1. zinc blende carborundum, zinc substitutional on silicon (Zn_Si), 3C polytype, charge +1, spin 3/2, about Td symmetry, nucleus: Si with 4 C at 1.88 to 1.89 Å, 3.46 Å from the atom with the most spin, mean of 12 alike: HSE06 hybrid DFT Voronoi spin population of the atom -0.001 electrons, l = 0 projected spin population in the atom's PAW sphere -0.001 electrons, spin-up minus spin-down p occupation in the atom's PAW sphere -0.001 electrons, d-orbital spin population in the atom's PAW sphere 0.001 electrons
2. monoclinic HfO2 [P21/c], Sr on Hf's site next to Ti on Hf's site, charge -1, spin 1/2, about C1 symmetry, nucleus: Hf with 7 O at 2.02 to 2.30 Å, 2.13 Å from the atom with the most spin: DD-PBE0 on HSE06 geometries (remark: this charge is never the stable one) Voronoi spin population of the atom -0.002 electrons